| Compound | System | Functional | Remark | Result |
|---|---|---|---|---|
| gaseous GaF2I⁺ | doublet, cation of: difluoroiodogallium | ωB97X-D3(BJ) | - | harmonic wavenumber of normal mode 1 of 6 in order of increasing frequency 71 cm⁻¹; harmonic wavenumber of normal mode 2 of 6 in order of increasing frequency 149 cm⁻¹; harmonic wavenumber of normal mode 3 of 6 in order of increasing frequency 156 cm⁻¹; harmonic wavenumber of normal mode 4 of 6 in order of increasing frequency 217 cm⁻¹; harmonic wavenumber of normal mode 5 of 6 in order of increasing frequency 710 cm⁻¹; harmonic wavenumber of normal mode 6 of 6 in order of increasing frequency 833 cm⁻¹ |
| homogeneous gas-phase protolytic reaction between Rh(CH2CHCH2)(CO)2 and HCOOH producing Rh(HCOO)(CO)2 and CH3CHCH2 | - | ωB97X-D3(BJ) | - | entropy change from separated reactants to the transition state on the singlet potential energy surface at 298 K and 1 bar -171.7 J/(mol K); ZPE contribution to ΔH‡ relative to the separated reactants on the singlet surface -9.1 kJ mol⁻¹ |
| single gas-phase pair of neutral S and Co atoms | lowest state identified, spin-unrestricted SCF | scalar-relativistic r2SCAN | - | ⟨S²⟩(R = 0.2 Å) 0.75; ⟨S²⟩(R = 0.25 Å) 0.77; ⟨S²⟩(R = 0.3 Å) 0.82; ⟨S²⟩(R = 0.35 Å) 1.10; ⟨S²⟩(R = 0.4 Å) 0.76; ⟨S²⟩(R = 0.45 Å) 0.75 |
| gaseous 4-MeC6H4NH2 | name: 4-methylaniline | ωB97M-V//ωB97X-D3(BJ) | - | C 2p AO contribution to the ionized MO (vertical ionization) 70 %; N 2p AO contribution to the ionized MO (vertical ionization) 25 %; root-mean-square radius of the orbital emptied on vertical ionisation 2.1 Å |
| SiI3N(C(CH3)(NCH3))(CH3)_ad → Me-amd_ad + SiI3_ad at the Si-terminated (011) surface of MnP-structured RhSi (b < a < c) | Me-amd: N,N'-dimethylacetamidinate | r2SCAN+rVV10//rev-vdW-DF2 | the same calculation in rev-vdW-DF2 missed its lab check; a lower, chelated state may have been missed; only an estimate, as no saddle converged; a reactant or product has no intact minimum; further bonds break past the saddle | activation barrier relative to the adsorbed reactant 0.77 eV |
| the reaction NH3* → NH2* + H* on Ir(111) precovered with 1.9 (MeCp) per nm² | 1.61 nm² cell | r2SCAN+rVV10//rev-vdW-DF2 | the same calculation in rev-vdW-DF2 missed its lab check on clean surfaces' barriers; any barrier to entering the layer is left out | apparent activation barrier, referenced to the gas-phase reactant 0.13 eV |
| formation of [ReO4]⁻ from aqueous [ReO3(OH)(H2O)] with release of H2O and H⁺ | - | PBE0-D3(BJ)/SMD//B3LYP-D4 with no outer waters and a literature proton hydration energy | the same calculation in ωB97M-V/SMD missed its lab check; the method's mean absolute error on like measurements is 4.1 log units | −log Ka at 25 °C -9.7 |
| SiCl2F_ads → SiClF_ads + Cl_ads on silicon-terminated tetragonal MoSi2(112) | - | RPBE//rev-vdW-DF2 | not checked against measurements | reaction energy with each species adsorbed separately -0.08 eV |
| N_O in a-InGaZnO4 (cooling rate 270 K/ps) | charge -1, as a nitride ion, with N bonded to Ga at 1.87 Å, Zn at 1.91 Å, Zn at 1.98 Å, In at 2.19 Å | DFT-r2SCAN | a learned potential made the glass | highest local vibrational mode frequency of the defect (harmonic, frozen host) 658 cm⁻¹; Bader charge on that N atom -1.57 e |
| gaseous Si(NCO)4 | name: tetrakis(isocyanato)silane | r2SCAN-D4//ωB97X-D3(BJ) | not checked against measurements | vertical ionization energy 10.30 eV; AIE 10.40 eV; adiabatic electron affinity Eea 0.59 eV; vertical detachment energy (VDE) of the anion 2.51 eV |
| amorphous In-Ga-Zn oxide (In:Ga:Zn = 1:1:2) | O atom (bonded to 3 Zn at 1.88 to 1.91 Å), defect-free, quenched sample 2 | LAK on r2SCAN geometries | such values missed their lab check; a learned potential made the glass | ¹⁷O C_Q 4.47 MHz |
| one Fe atom on suspended single-layer h-BN with a double vacancy | - | RPBE on r2SCAN+rVV10 geometries | the same calculation in r2SCAN+rVV10 missed its lab check | binding energy at the global-minimum site with respect to the free atom, positive if bound 6.68 eV; transition-state energy relative to the isolated atom, for passage through the sheet -6.44 eV; energy relative to an adatom on the pristine sheet at its deepest site -6.83 eV; ΔETS for passing through the sheet (ref. adatom on pristine sheet) -6.59 eV |
| NEt3 adsorbed on α-cristobalite SiO2(101) with 2.4 OSiMe3 and 2.4 OH per nm² | associative (non-dissociative) adsorption at 0.61 nm⁻² | r2SCAN+rVV10 | distant slab atoms move, so it may depend on the cell's size; one of several forms of this termination | q_ads (Bader, net) 0.08 e; VL shift upon adsorption -0.27 eV |
| tetragonal ZrO2 in P42/nmc with Al at 6.25% and Ge at 3.12% of the cation sites and O vacancies at 1.56% of the O sites for charge neutrality | zero stress, one Zr29Al2GeO63 special quasirandom structure (SQS) | DFT-HSE06 | the same calculation in r2SCAN+rVV10 missed its lab check; the tetragonal cell is distorted, and is tetragonal only on average | one third of the trace of the static dielectric tensor at fixed strain 33.7; smallest principal component of the clamped static dielectric tensor 20.3; intermediate principal clamped static permittivity ε^S 37.6; maximum principal static dielectric constant, strain-clamped 43.4 |
| gas-phase reaction In(SiH3)Cl2 → In(SiH3)Cl + Cl | - | a collision-limit estimate on ωB97M(2)//PBE0-D3(BJ) | not checked against measurements | upper bound on log10(k∞/s⁻¹) at 200 °C -24.8; upper bound on log10(k∞/s⁻¹) at 300 °C -17.4; upper bound on log10(k∞/s⁻¹) at 400 °C -12.2 |
| loss of one F atom from adsorbed MoF4 to the surface, forming MoF3* and F*, on Si-terminated Mo5Si3(110) | - | rev-vdW-DF2 | the saddle is mainly another motion than the bond's breaking; further bonds break past the saddle | stretched Mo-F bond length in the TS geometry (bond breaking) 2.32 Å; rigid-slab imaginary frequency at the first-order saddle point, given as a positive number 16 cm⁻¹; q_ads(TS), net Bader charge -1.26 e; ΔE_ZPE‡ for the forward reaction -0.01 eV |